* a free-standing (010) film of 6 cation layers cut from antipolar orthorhombic (Pbca) Hf0.5Zr0.5O2, indexed on a 10.0 × 5.2 × 5.1 Å cell, Hf and Zr in alternate planes, at -1.5% biaxial strain, bare: r2SCAN+rVV10 (remark: not checked against measurements) in-plane normal stress of the equally strained bulk along the 4.99 Å lattice vector (positive in tension) -6.33 GPa, transverse in-plane stress in an equally strained bulk crystal (⊥ to the cell's 4.99 Å side, tension taken as positive) -5.82 GPa, absolute in-plane shear stress of the equally strained bulk along the 4.99 Å lattice vector 0.01 GPa, diagonal component of the surface stress tensor along the 4.99 Å cell edge (tension positive) 1.23 N/m, diagonal component of the surface stress tensor perpendicular to the 4.99 Å lattice vector (tension taken as positive) -0.36 N/m, abs. shear surface stress (along the 4.99 Å cell axis) 0.00 N/m